Calculated properties

compound & symmetry & case & method & remark & ⁷³Ge isotropic HF parameter a [MHz] & anisotropic ⁷³Ge hyperfine coupling constant b (A∥ = a + 2b) [MHz] \\
\hline
Ge & - & silicon on a lattice site neighboring sulfur on a lattice site (SiGe–SGe), at the measured lattice, charge +1, spin 1/2, about Cs symmetry, nucleus: Ge with 4 Ge at 2.44 to 2.45 Å, 3.92 Å from the atom with the most spin, mean of 2 alike & DFT-HSE06 & the isotropic part lacks core polarization & -17.5 & -1.45 \\
α-quartz GeO2 & P3121 & hydrogen in an interstitial position neighboring nitrogen substituting for oxygen (H_{i}–N_{O}), charge +1, spin 1/2, about C1 symmetry, nucleus: Ge with 3 O at 1.71 to 1.73 Å and 1 N at 1.91 Å, 1.91 Å from the atom with the most spin, mean of 2 alike & PBEsol on HSE06 geometries & the isotropic part lacks core polarization & 11.8 & 0.47 \\
α-quartz SiO2 & P3221 & zirconium substituting for silicon neighboring germanium substituting for silicon (ZrSi–GeSi), charge -1, spin 1/2, about C1 symmetry, nucleus: Ge with 4 O at 1.80 to 1.95 Å, part of the defect and with the most spin & DD-PBE0 on HSE06 geometries & a lower, rearranged state exists; the isotropic part lacks core polarization & -809 & -18.0 \\
alpha-Al2O3 & R-3c & C on Al's site next to Ge on Al's site, charge +1, spin 1/2, about C3 symmetry, nucleus: Ge with 6 O at 1.85 to 1.93 Å, part of the defect, 3.6 Å from the atom with the most spin & PBEsol on HSE06 geometries & the isotropic part lacks core polarization & -1.13 & -0.05 \\
zinc-blende SiGe & - & vacant silicon site neighboring gallium substituting for silicon (VSi–GaSi), an ordered alloy, charge 0, spin 1/2, about C1 symmetry, nucleus: Ge with 3 Si at 2.42 to 2.51 Å, 3.71 Å from the atom with the most spin & DD-PBE0 on HSE06 geometries & rough, as it's sensitive to the k-mesh; the isotropic part lacks core polarization & -22.0 & -1.61 \\